Calculated properties

crystal  symmetry  theory  result
Ba3P4  Fdd2  r2SCAN+rVV10 and r2SCAN  elastic tensor component C44 22.6 GPa; elastic tensor component C55 19.5 GPa; elastic tensor component C66 26.4 GPa
AuGeP  C2  r2SCAN meta-GGA  elastic tensor component C11 101 GPa; elastic tensor component C12 59.6 GPa; elastic tensor component C13 79.2 GPa; elastic tensor component C22 237 GPa; elastic tensor component C23 70.9 GPa; elastic tensor component C33 174 GPa
BaPdO3  P63mc  r2SCAN meta-GGA  elastic tensor component C11 125 GPa; elastic tensor component C12 44.0 GPa; elastic tensor component C13 25.4 GPa; elastic tensor component C33 196 GPa; elastic tensor component C44 9.2 GPa
GeSbP  Pm  r2SCAN+rVV10 and r2SCAN  elastic tensor component C11 78.0 GPa; elastic tensor component C12 12.0 GPa; elastic tensor component C13 14.8 GPa; elastic tensor component C22 120 GPa; elastic tensor component C23 19.9 GPa; elastic tensor component C33 61.2 GPa
Mg2VO3(PO4)  Cm  r2SCAN meta-GGA  elastic tensor component C46 2.0 GPa
TlSmP2Se6  P21  r2SCAN+rVV10 and r2SCAN  elastic tensor component C44 21.3 GPa; elastic tensor component C55 14.2 GPa; elastic tensor component C66 17.7 GPa; elastic tensor component C15 1.2 GPa; elastic tensor component C25 2.0 GPa; elastic tensor component C35 1.9 GPa
SrCaMnGaO5  C2  r2SCAN+U and HSE06  elastic tensor component C46 1.3 GPa
Bi3InS6  Cmc21  r2SCAN+rVV10 and r2SCAN  elastic tensor component C11 91.3 GPa; elastic tensor component C12 30.0 GPa; elastic tensor component C13 53.2 GPa; elastic tensor component C22 87.7 GPa; elastic tensor component C23 41.5 GPa; elastic tensor component C33 108 GPa
BaP10  Cmc21  r2SCAN meta-GGA  elastic tensor component C11 155 GPa; elastic tensor component C12 9.0 GPa; elastic tensor component C13 8.0 GPa; elastic tensor component C22 40.8 GPa; elastic tensor component C23 8.8 GPa; elastic tensor component C33 57.4 GPa
ZnNiFeF6  P42nm  r2SCAN+U and HSE06  elastic tensor component C11 138 GPa; elastic tensor component C12 108 GPa; elastic tensor component C13 96.4 GPa; elastic tensor component C33 201 GPa; elastic tensor component C44 37.2 GPa; elastic tensor component C66 89.9 GPa
Tl2HgSnSe4  I-42m  r2SCAN+rVV10 and r2SCAN  elastic tensor component C11 47.6 GPa; elastic tensor component C12 20.3 GPa; elastic tensor component C13 19.1 GPa; elastic tensor component C33 72.6 GPa; elastic tensor component C44 12.9 GPa; elastic tensor component C66 12.9 GPa
C6H6CaCl2N2O  Pc  r2SCAN+rVV10 and r2SCAN  elastic tensor component C11 26.3 GPa; elastic tensor component C12 10.1 GPa; elastic tensor component C13 6.9 GPa; elastic tensor component C22 34.0 GPa; elastic tensor component C23 15.2 GPa; elastic tensor component C33 21.9 GPa
Ba2ScAlTe5  Cmc21  r2SCAN+rVV10 and r2SCAN  elastic tensor component C44 12.6 GPa; elastic tensor component C55 31.2 GPa; elastic tensor component C66 21.8 GPa
Bi12FeO20  I222  r2SCAN+U and HSE06  elastic tensor component C11 116 GPa; elastic tensor component C12 26.7 GPa; elastic tensor component C13 30.6 GPa; elastic tensor component C22 131 GPa; elastic tensor component C23 28.8 GPa; elastic tensor component C33 127 GPa
BaH2TeO2F4  Pmn21  r2SCAN meta-GGA  elastic tensor component C11 71.7 GPa; elastic tensor component C12 16.7 GPa; elastic tensor component C13 20.2 GPa; elastic tensor component C22 76.4 GPa; elastic tensor component C23 28.6 GPa; elastic tensor component C33 67.9 GPa
SrB2Se6  Cmc21  r2SCAN+rVV10 and r2SCAN  elastic tensor component C11 41.4 GPa; elastic tensor component C12 34.5 GPa; elastic tensor component C13 16.9 GPa; elastic tensor component C22 57.0 GPa; elastic tensor component C23 15.5 GPa; elastic tensor component C33 33.0 GPa
ScIn3S6  R3  r2SCAN meta-GGA  elastic tensor component C11 132 GPa; elastic tensor component C12 71.8 GPa; elastic tensor component C13 58.3 GPa; elastic tensor component C33 123 GPa; elastic tensor component C44 26.9 GPa; elastic tensor component C14 1.2 GPa
SrGa2Te4  I422  r2SCAN+rVV10 and r2SCAN  elastic tensor component C11 42.9 GPa; elastic tensor component C12 21.6 GPa; elastic tensor component C13 16.6 GPa; elastic tensor component C33 75.4 GPa; elastic tensor component C44 20.7 GPa; elastic tensor component C66 19.5 GPa
KCu2NbS4  Ama2  r2SCAN meta-GGA  elastic tensor component C44 5.9 GPa; elastic tensor component C55 8.0 GPa; elastic tensor component C66 7.4 GPa
ZnGa4As4S  R3m  r2SCAN meta-GGA  elastic tensor component C11 142 GPa; elastic tensor component C12 42.5 GPa; elastic tensor component C13 33.9 GPa; elastic tensor component C33 150 GPa; elastic tensor component C44 39.2 GPa; elastic tensor component C14 -12.5 GPa
Ba4Hf3TiO12  Amm2  r2SCAN meta-GGA  elastic tensor component C44 103 GPa; elastic tensor component C55 101 GPa; elastic tensor component C66 102 GPa
CaZnOS  P63mc  r2SCAN meta-GGA  elastic tensor component C11 139 GPa; elastic tensor component C12 58.0 GPa; elastic tensor component C13 51.7 GPa; elastic tensor component C33 111 GPa; elastic tensor component C44 36.5 GPa
CuGaTeSe  Cc  r2SCAN+rVV10 and r2SCAN  elastic tensor component C46 -0.8 GPa
KCeSiS4  P21  r2SCAN+rVV10 and HSE06  elastic tensor component C46 -0.8 GPa